Computed values

pristine am-InGaZnO4 surface, surface Zn atom (bonded to 3 O, and to N of the adsorbate; 1.5 Å below the adsorbate-free surface's top heavy atom; one of 2 alike) beside intact adsorbed SiMe2(NMe2)2, coverage = 0.86/nm2 / PBEsol ΔSCF on r²SCAN+rVV10 geometries (remark: its lab check passed, but had no case like this; one small patch, and a learned potential made the glass; its calibration, in a metal, may not carry over) / Zn 2p3/2 XPS binding energy referred to the vacuum level of the surface before adsorption and calibrated to a single measured peak 1027.31 eV
amorphous In2O3, O atom (bonded to 4 In; 3.80 Å from the defect) at interstitial H (charge -1; as H on metal; nearest metals In at 2.0 Å, In at 2.0 Å, In at 2.6 Å, In at 2.8 Å and In at 3.4 Å) / LAK on r²SCAN geometries (remark: such values missed their lab check; a learned potential made the glass; usually not the lowest form at this charge) / ¹⁷O NMR quadrupolar coupling parameter C_Q 2.57 MHz